When SnNbTi₂S₈ (P2/m, #10) is calculated with r2SCAN+D3(BJ), the density of states within about 0.4 eV of the Fermi level is 0.318 states/eV per atom, the shear modulus (Hill average) is 28.08 GPa, the Young's modulus (Hill average) is 68.78 GPa and the Poisson's ratio (Hill average) is 0.225.